Formula & Space group & System & Theory & Remark & Result \\
\hline
tetragonal BaTiO3 & P4mm & C_Ba & r²SCAN with HSE06 band edges & the perfect host is probably unstable at 0 K; the host's gap is unsure & transition level above valence band (+2/0) 3.03 eV; transition level below conduction band (+2/0) 0.28 eV \\
fluorinated β-Ga2O3(010), with 11.6 F per nm² & - & reaction Ga(OH)2* + F* + H2O(g) → Ga(OH)3* + HF(g) at a top Ga atom (originally bonded to 3 F and 2 O), 1.37 nm² cell & ωB97M-V//r²SCAN+rVV10 & not checked against measurements; a state may be metastable; the surface is metastable, as it has a lower form & reaction energy of the ligand's uptake 0.12 eV \\
gaseous IrI2 & - & name: iridium diiodide & ωB97X-D3(BJ) & - & zero-point energy 0.032 eV \\
atomic H adsorbed on α-cristobalite SiO2(101) with 4.9 Si-H per nm² & - & coverage 0.61 per nm², reacted: H2 (with H from the surface, unbound) & RPBE-D3//r²SCAN+rVV10 & not checked against measurements; other products may be lower & reactive adsorption energy from the gas (negative if exothermic) -0.49 eV \\
interstitial H in amorphous In-Ga-Zn oxide (In:Ga:Zn = 1:3:6) & - & 154-atom sample no. 8, Fermi level at the conduction band minimum, against ½H2 & HISS & a learned potential made the glass; not checked against measurements; includes a lasting rearrangement of the glass & formation energy at the most stable site (charge -1, as a hydroxyl beside two trapped electrons) -0.01 eV \\
amorphous In-Ga-O with In:Ga = 3:1 & - & O atom (bonded to 2 In and 1 Ga; 2.78 Å from the defect) at interstitial H (charge -1; as a hydroxyl; nearest metals In at 2.6 Å, In at 2.6 Å, In at 3.2 Å, Ga at 3.2 Å and In at 3.3 Å) & LAK on r²SCAN geometries & such values missed their lab check; a learned potential made the glass; it may ionize in a larger cell; metals trap two of the electrons, and in HSE06 such forms are almost never as stable as charge +1 & quadrupole coupling C_Q of ¹⁷O 5.38 MHz \\
surface-bound Al(CH3) on the Al-terminated (001) plane of theta-phase CuAl2 & - & slab area 1.46 × 10⁻¹⁴ cm² per cell & optB88-vdW//rev-vdW-DF2 & not checked against measurements; the surface itself rearranges; lies above a mixture of thinner and denser layers in rev-vdW-DF2 & mean formation energy per adsorbate (2.7 per nm², against Al(s), CH4(g) and H2(g)) -0.03 eV; mean formation energy per adsorbate (4.1 per nm², against Al(s), CH4(g) and H2(g)) 0.00 eV \\
the gas-phase reaction Mg(acac)2(NH3) → Mg(acac)2 + NH3 & - & acac: acetylacetonato & PBE0-D3(BJ) & not checked against measurements & bond dissociation enthalpy at 298 K 49.7 kJ/mol; reaction entropy at 298 K and 1 bar 110 J/(mol K) \\
amorphous MoO3 with 4.1 OH/nm² (model of the native oxide on Mo) & - & reaction O-H* + Hf(MeCp)2Me(OMe) → O-Hf(MeCp)2Me* + MeOH (Hf(MeCp)2Me(OMe) = methoxo(methyl)bis(methylcyclopentadienyl)hafnium), 1.46 nm² of surface per supercell & HSE06-D3(BJ)//r²SCAN+rVV10 & not checked against measurements; one patch of a glass that a learned potential made & reaction energy (from the separated reactants to the separated products) -1.36 eV \\
a-InGaZnO (In:Ga:Zn = 1:3:2) & - & O atom (bonded to 2 Ga and 1 Zn; 3.58 Å from the defect) at an O vacancy holding one H (charge -1; as H on metal; the missing O was bonded to 2 In and 1 Ga; nearest metals In at 1.4 Å, In at 1.8 Å, Ga at 2.3 Å, Zn at 3.4 Å and Zn at 3.4 Å) & DFT (r2SCAN) & not checked against measurements; a learned potential made the glass; metals trap two of the electrons, and in HSE06 such forms are almost never as stable as charge +1; without the cell's charged background, about 0.2 eV higher per unit of positive charge; with the core hole its sign may differ & initial-state O 1s binding-energy shift (relative to its element's mean in the defect-free film) 0.08 eV; initial-state O 1s binding-energy shift (relative to the same atom without the defect) 0.03 eV \\
Si & Fd-3m & ordered substitutional alloy with C occupying 1/32 of the Si sites, electrically neutral I-43m cell of Si31C, shear loading along [11-2] on (111), fully relaxed apart from the imposed shear & RPBE & not checked against measurements; earlier instabilities weren't tested & ideal shear strength (first peak of the true stress) 7.74 GPa; engineering shear strain at the peak stress 28 %; change in the ideal shear strength from the pure host's -0.9 % \\
gas-phase reaction RuO3 → RuO + O2 & - & - & transition-state theory on CCSD(T)//PBE0-D3(BJ) with Lindemann falloff & the same calculation in ωB97M-V missed its lab check on main-group rates; the saddle lies below the separated products; a large T1 diagnostic; spin-orbit coupling is treated only roughly; the program warned about an electronic state; the products need a change of spin & log10 of an upper bound on the rate constant in s⁻¹ (300 °C, in 100 Pa of N2) -31.3 \\